Calculated properties

Within LDA + Kubo-Greenwood on PBEsol geometries, randomly placed Al vacancies in ScAl (Pm-3m) (6.1 per 100 lattice sites, or 12% of the Al sites, atoms at rest, averaged over directions) (remark: not checked against measurements) is found to have a residual resistivity of 123 μΩ cm and a residual resistivity per defect concentration of 20 μΩ cm per % of sites.
Within PBEsol + Kubo-Greenwood, randomly distributed substitutional Hf on Si sites in hafnium monosilicide (Pnma, orthorhombic) (c = 6.2/100 per lattice site, or 12% relative to Si sites only, static ions, directional average) (remark: not checked against measurements; spin-orbit coupling, which is left out, would probably raise it) is found to have a residual resistivity of 169 μΩ cm and a residual resistivity per defect concentration of 27 μΩ cm per % of sites.
Randomly placed H atoms on N sites in TaN (Fm-3m) (5.8 per 100 lattice sites, or 12% of the N sites, atoms at rest, averaged over directions) was studied in PBEsol + Kubo-Greenwood (remark: not checked against measurements; may be somewhat high, as the method gives the perfect crystal a resistivity too; the perfect host distorts too; part may come from the host's own distortion), where its residual resistivity equals 82.7 μΩ cm and its residual resistivity per defect concentration equals 14 μΩ cm per % of sites.
Randomly distributed W vacancies in ditungsten nitride (I4$_1$/amd, tetragonal) (c = 3.1/100 per lattice site, or 5% relative to W sites only, static ions, directional average) was studied in PBEsol + Kubo-Greenwood (remark: not checked against measurements), where its residual resistivity equals 80.9 μΩ cm and its residual resistivity per defect concentration equals 26 μΩ cm per % of sites.
Within PBEsol + Kubo-Greenwood, H atoms dispersed at random in the lattice interstices of copper dialuminide (I4/mcm, tetragonal) (mean over directions with stationary atoms, 2.9 defects for every 100 sites of the host lattice) (remark: not checked against measurements; over 15% unsure, as the sampled cells differ) is found to have a residual resistivity of 6.5 μΩ cm and a residual resistivity per defect concentration of 2.3 μΩ cm per % of sites.
Within PBEsol + Kubo-Greenwood, randomly placed Ti vacancies in TiSi2 (Cmcm) (6.1 per 100 lattice sites, or 18% of the Ti sites, atoms at rest, averaged over directions) (remark: not checked against measurements) is found to have a residual resistivity of 164 μΩ cm and a residual resistivity per defect concentration of 27 μΩ cm per % of sites.
Within LDA + Kubo-Greenwood on PBEsol geometries, randomly distributed substitutional S on Al sites in ruthenium monoaluminide (Pm$\bar{3}$m, cubic) (c = 6.1/100 per lattice site, or 12% relative to Al sites only, static ions, directional average) (remark: not checked against measurements) is found to have a residual resistivity of 22.4 μΩ cm and a residual resistivity per defect concentration of 3.7 μΩ cm per % of sites.
Randomly distributed C vacancies in tantalum(IV) carbide (Fm$\bar{3}$m, cubic) (c = 2.9/100 per lattice site, or 6% relative to C sites only, static ions, directional average) was studied in PBEsol + Kubo-Greenwood (remark: not checked against measurements), where its residual resistivity equals 43.0 μΩ cm and its residual resistivity per defect concentration equals 15 μΩ cm per % of sites.
B atoms dispersed at random in the lattice interstices of elemental ruthenium (P6$_3$/mmc, hexagonal) (mean over directions with stationary atoms, 6.2 defects for every 100 sites of the host lattice) was studied in LDA + Kubo-Greenwood on PBEsol geometries (remark: not checked against measurements), where its residual resistivity equals 17.8 μΩ cm and its residual resistivity per defect concentration equals 2.8 μΩ cm per % of sites.
O atoms dispersed at random in the lattice interstices of ruthenium monosilicide (Pm$\bar{3}$m, cubic) (mean over directions with stationary atoms, 11.8 defects for every 100 sites of the host lattice) was studied in PBEsol + Kubo-Greenwood (remark: not checked against measurements; the true value may be far higher, owing to localization; many defects may have changed form on relaxing; a cell changed shape, which a film might not allow), where its residual resistivity equals 357 μΩ cm and its residual resistivity per defect concentration equals 30 μΩ cm per % of sites.
Within PBEsol + Kubo-Greenwood, amorphous Ta54Al36C10 (melt-quenched, atoms at rest) (remark: the same calculation in r2SCAN missed its lab check on glasses; a learned potential made the glass) is found to have a residual resistivity of 184 μΩ cm.
Anti-site disordering in Al$_5$W (P6$_3$22, hexagonal) (chemical long-range order -0.01 on a scale from 0 for random to 1 for ordered, stationary atoms, mean over directions) was studied in LDA + Kubo-Greenwood on PBEsol geometries (remark: not checked against measurements; a cell changed shape, which a film might not allow), where its residual resistivity equals 107 μΩ cm.
Within r²SCAN + Kubo-Greenwood on PBEsol geometries, HfSi$_2$ in the amorphous state (melt-and-quench structure, atoms held fixed) (remark: this method missed its lab check on glasses; such Si-rich glasses come out far too low; a learned potential made the glass) is found to have a residual resistivity of 163 μΩ cm.
Within r²SCAN + Kubo-Greenwood on PBEsol geometries, RhAl in the amorphous state (melt-and-quench structure, atoms held fixed) (remark: this method missed its lab check on glasses; a learned potential made the glass) is found to have a residual resistivity of 179 μΩ cm.
Anti-site disordering in nickel disilicide (Fm$\bar{3}$m, cubic) (chemical long-range order 0.50 on a scale from 0 for random to 1 for ordered, stationary atoms, mean over directions) was studied in LDA + Kubo-Greenwood on PBEsol geometries (remark: not checked against measurements; a cell changed shape, which a film might not allow; not fully relaxed), where its residual resistivity equals 108 μΩ cm.
Randomly placed Pt atoms on Si sites in Pt2Si (I4/mmm) (6.1 per 100 lattice sites, or 18% of the Si sites, atoms at rest, averaged over directions) was studied in PBEsol + Kubo-Greenwood (remark: not checked against measurements; spin-orbit coupling, which is left out, would probably raise it; even the perfect host changes shape in PBEsol, so it may not keep this structure; a cell changed shape, which a film might not allow), where its residual resistivity equals 113 μΩ cm and its residual resistivity per defect concentration equals 19 μΩ cm per % of sites.
Within PBEsol + Kubo-Greenwood, randomly distributed substitutional Si on Ta sites in elemental tantalum (Im$\bar{3}$m, cubic) (mean over directions with stationary atoms, 12.0 defects for every 100 sites of the host lattice) (remark: not checked against measurements) is found to have a residual resistivity of 65.8 μΩ cm and a residual resistivity per defect concentration of 5.5 μΩ cm per % of sites.
Within LDA + Kubo-Greenwood on PBEsol geometries, H atoms dispersed at random in the lattice interstices of wolfram (Im$\bar{3}$m, cubic) (mean over directions with stationary atoms, 6.0 defects for every 100 sites of the host lattice) (remark: not checked against measurements) is found to have a residual resistivity of 4.4 μΩ cm and a residual resistivity per defect concentration of 0.73 μΩ cm per % of sites.
Within LDA + Kubo-Greenwood on PBEsol geometries, randomly placed P atoms on Si sites in MoSi2 (I4/mmm) (12.2 per 100 lattice sites, or 18% of the Si sites, atoms at rest, averaged over directions) (remark: not checked against measurements; over 15% unsure, as the sampled cells differ; the extrapolation to zero broadening is over 20% unsure; the host has few or slow carriers, so it may be off severalfold) is found to have a residual resistivity of 28.0 μΩ cm and a residual resistivity per defect concentration of 2.3 μΩ cm per % of sites.
Within LDA + Kubo-Greenwood on PBEsol geometries, O atoms dispersed at random in the lattice interstices of dipalladium silicide (P$\bar{6}$2m, hexagonal) (mean over directions with stationary atoms, 12.2 defects for every 100 sites of the host lattice) (remark: not checked against measurements; from only two cells; part may come from the host's own distortion; the lattice partly rebuilt itself on relaxing; a cell changed shape, which a film might not allow) is found to have a residual resistivity of 194 μΩ cm and a residual resistivity per defect concentration of 16 μΩ cm per % of sites.
Within PBEsol + Kubo-Greenwood, randomly distributed Zr vacancies in zirconium trialuminide (I4/mmm, tetragonal) (Strukturbericht D023, 2.9 defects/100 lattice sites = 12% of Zr sites, directional average without thermal displacements) (remark: not checked against measurements) is found to have a residual resistivity of 101 μΩ cm and a residual resistivity per defect concentration of 35 μΩ cm per % of sites.
Within LDA + Kubo-Greenwood on PBEsol geometries, N atoms dispersed at random in the lattice interstices of nickel monoaluminide (Pm$\bar{3}$m, cubic) (mean over directions with stationary atoms, 6.1 defects for every 100 sites of the host lattice) (remark: not checked against measurements) is found to have a residual resistivity of 83.4 μΩ cm and a residual resistivity per defect concentration of 14 μΩ cm per % of sites.
Randomly distributed substitutional H on C sites in titanium(IV) carbide (Fm$\bar{3}$m, cubic) (c = 12.0/100 per lattice site, or 24% relative to C sites only, static ions, directional average) was studied in PBEsol + Kubo-Greenwood (remark: not checked against measurements), where its residual resistivity equals 202 μΩ cm and its residual resistivity per defect concentration equals 17 μΩ cm per % of sites.
Within r²SCAN + Kubo-Greenwood on PBEsol geometries, randomly placed Pt vacancies in Pt2Al3 (P-3m1) (6.0 per 100 lattice sites, or 15% of the Pt sites, atoms at rest, averaged over directions) (remark: not checked against measurements; over 15% unsure, as the sampled cells differ; spin-orbit coupling, which is left out, would probably raise it) is found to have a residual resistivity of 58.3 μΩ cm and a residual resistivity per defect concentration of 9.7 μΩ cm per % of sites.